r2SCAN meta-GGA predicts that FeRu4Al5 (space group P4/mmm) has a net magnetic moment of 0.00 μB per atom.
r2SCAN+rVV10 predicts that rhombohedral Y<sub>3</sub>LaSr<sub>4</sub>Te<sub>8</sub> (space group R-3m, rhombohedral) has a states at the Fermi level per eV per atom of its element (Sr 4d) of 0.34, a states at the Fermi level per eV per atom of its element (La 5d) of 1.03, a states at the Fermi level per eV per atom of its element (La 4f) of 0.17, a states at the Fermi level per eV per atom of its element (Y 4d) of 1.11, a states at the Fermi level per eV per atom of its element (Te 5s) of 0.004 and a states at the Fermi level per eV per atom of its element (Te 5p) of 0.063.